1. In$_{3}$Ir in #62, (1 1 0) facet, 13.9-Å-thick slab: PBEsol mean density of states in a window of roughly ±0.2 eV centred on E$_{F}$ 0.400 states/eV per atom
2. Bi$_{2}$SnHg in #225, (1 1 0) facet, 13.5-Å-thick slab: WC (remark: doubtful) mean density of states in a window of roughly ±0.2 eV centred on E$_{F}$ 0.443 states/eV per atom
3. RuTi$_{3}$ in #63, (0 1 0) facet, 13.3-Å-thick slab: r2SCAN mean density of states in a window of roughly ±0.2 eV centred on E$_{F}$ 0.932 states/eV per atom
4. GaZr$_{2}$Y in #63: rMS-RPBEl mean density of states in a window of roughly ±0.2 eV centred on E$_{F}$ 1.111 states/eV per atom
5. Hf2S3, (010) film, about 11 Å thick, with Se for the outermost S: vdW-DF3-opt2 mean density of states in a window of roughly ±0.2 eV centred on E$_{F}$ 0.383 states/eV per atom
6. SrTl in Pm-3m, (110) surface, 17.0 Å film: PBEsol mean density of states in a window of roughly ±0.2 eV centred on E$_{F}$ 0.702 states/eV per atom
7. Rh$_{2}$Ti in #62, (1 0 0) facet, 10.5-Å-thick slab: HSE12s mean density of states in a window of roughly ±0.2 eV centred on E$_{F}$ 0.483 states/eV per atom
8. TaGe in #198, (0 0 1) facet, 12.7-Å-thick slab: HSE06 mean density of states in a window of roughly ±0.2 eV centred on E$_{F}$ 0.298 states/eV per atom
9. SnPd$_{3}$Mg$_{2}$ in #164, (10$\bar{1}$0) facet, 3.9-Å-thick slab: HSE06 (remark: doubtful) mean density of states in a window of roughly ±0.2 eV centred on E$_{F}$ 0.266 states/eV per atom
10. ScNb2B6 in P6/mmm, (10-10) surface, 18.6 Å film: EV93 mean density of states in a window of roughly ±0.2 eV centred on E$_{F}$ 0.221 states/eV per atom
11. Pd$_{2}$PtZr in #63, (0 0 1) facet, 9.2-Å-thick slab: r2SCAN mean density of states in a window of roughly ±0.2 eV centred on E$_{F}$ 0.281 states/eV per atom
12. Rh4Co in I4/m, (110) surface, 8.3 Å film: vdW-DF-C09 mean density of states in a window of roughly ±0.2 eV centred on E$_{F}$ 1.903 states/eV per atom, spin polarisation of the electronic states near the Fermi level -13.75 %, maximum local spin moment 1.668 Bohr magnetons
13. NbSiSb in #129, (1 0 0) facet, 7.3-Å-thick slab: AM05 mean density of states in a window of roughly ±0.2 eV centred on E$_{F}$ 0.647 states/eV per atom
14. W$_{2}$V in #139, (0 0 1) facet, 4.6-Å-thick slab: r2SCAN mean density of states in a window of roughly ±0.2 eV centred on E$_{F}$ 1.137 states/eV per atom
15. Rh$_{2}$Ta in #63, (0 0 1) facet, 9.7-Å-thick slab: PBEsol mean density of states in a window of roughly ±0.2 eV centred on E$_{F}$ 0.699 states/eV per atom
16. InPd$_{7}$, slab cut parallel to the (100) plane, thickness: approx. 8 Å: r2SCAN mean density of states in a window of roughly ±0.2 eV centred on E$_{F}$ 1.188 states/eV per atom
17. Mg2CuNiGe2, (010) film, about 12 Å thick ({001} on the underlying tetragonal axes): HSEsol mean density of states in a window of roughly ±0.2 eV centred on E$_{F}$ 0.422 states/eV per atom
18. MoAs2 in Cmc21, (100) surface, 9.7 Å film: r2SCAN mean density of states in a window of roughly ±0.2 eV centred on E$_{F}$ 0.677 states/eV per atom
19. AlWV in #156: PBEsol mean density of states in a window of roughly ±0.2 eV centred on E$_{F}$ 0.474 states/eV per atom, avg. Fermi velocity v$_{F}$ 3.847 10⁵ m/s, polycrystalline shear modulus in the Voigt-Reuss-Hill approximation 90.34 GPa, polycrystalline Young's modulus (Hill) 236.7 GPa, elastic constant C$_{11}$ 361.7 GPa, elastic constant C$_{12}$ 155.9 GPa
20. AlZn$_{2}$La$_{3}$ in #123: PBEsol mean density of states in a window of roughly ±0.2 eV centred on E$_{F}$ 0.996 states/eV per atom, polycrystalline shear modulus in the Voigt-Reuss-Hill approximation 26.12 GPa, polycrystalline Young's modulus (Hill) 67.15 GPa, elastic constant C$_{11}$ 70.95 GPa, elastic constant C$_{12}$ 40.06 GPa, elastic constant C$_{13}$ 44.23 GPa
21. GaCrNbC in #186, (11$\bar{2}$0) facet, 4.5-Å-thick slab: HSE06 mean density of states in a window of roughly ±0.2 eV centred on E$_{F}$ 0.378 states/eV per atom
22. Sc$_{4}$Y$_{5}$Mg in #123, (1 1 0) facet, 9.7-Å-thick slab: HSEsol mean density of states in a window of roughly ±0.2 eV centred on E$_{F}$ 1.535 states/eV per atom
23. Sc$_{6}$Ge$_{2}$PTe$_{3}$ in #12, (0 1 0) facet, 5.9-Å-thick slab: r2SCAN+D3(BJ)-ATM+SOC mean density of states in a window of roughly ±0.2 eV centred on E$_{F}$ 0.746 states/eV per atom
24. Al$_{3}$AgNi$_{2}$ in #156: GAM mean density of states in a window of roughly ±0.2 eV centred on E$_{F}$ 0.444 states/eV per atom
25. InNi$_{3}$ in #194, (10$\bar{1}$0) facet, 9.1-Å-thick slab: HSE06 mean density of states in a window of roughly ±0.2 eV centred on E$_{F}$ 0.275 states/eV per atom, spin polarisation of the electronic states near the Fermi level -16.22 %, maximum local spin moment 0.936 Bohr magnetons
26. La2NiCuO6, (11-20) film, about 11 Å thick: r2SCAN mean density of states in a window of roughly ±0.2 eV centred on E$_{F}$ 0.242 states/eV per atom
27. ZnAg$_{4}$Pd$_{5}$ in #123, (1 1 0) facet, 4.0-Å-thick slab: r2SCAN mean density of states in a window of roughly ±0.2 eV centred on E$_{F}$ 0.475 states/eV per atom
28. PtMg$_{2}$SrSi in #107, (1 0 0) facet, 11.0-Å-thick slab: HSE06 mean density of states in a window of roughly ±0.2 eV centred on E$_{F}$ 0.462 states/eV per atom
29. Ga$_{4}$Co$_{2}$Zr$_{3}$ in #12, (1 1 0) facet, 14.9-Å-thick slab: HSE06 mean density of states in a window of roughly ±0.2 eV centred on E$_{F}$ 0.379 states/eV per atom
30. V3Ga2 in P4/mbm, (100) surface, 6.5 Å film: HISS mean density of states in a window of roughly ±0.2 eV centred on E$_{F}$ 0.509 states/eV per atom
31. Pt$_{2}$Ru in #139, (0 0 1) facet, 5.8-Å-thick slab: rev-vdW-DF2 (remark: doubtful) mean density of states in a window of roughly ±0.2 eV centred on E$_{F}$ 1.445 states/eV per atom
32. BiIn$_{3}$Te$_{4}$ in #139, (1 0 0) facet, 9.4-Å-thick slab: HISS mean density of states in a window of roughly ±0.2 eV centred on E$_{F}$ 0.471 states/eV per atom